Simulation summary

Ir Σ3(111) grain boundary with Cl substituted at the tight site | PET-MAD (a learned potential) | segregation energy per defect: -2.57 eV | boundary energy: -6.35 J/m² | excess volume: 2.40 Å
a Σ17(223) grain boundary in Cu with P in hole 1 and Si in hole 2 | r2SCAN (relaxing) | segregation energy per defect: -0.137 eV | boundary energy: 0.547 J/m² | excess volume: 1.02 Å | specific resistance: 0.4605 fΩ m²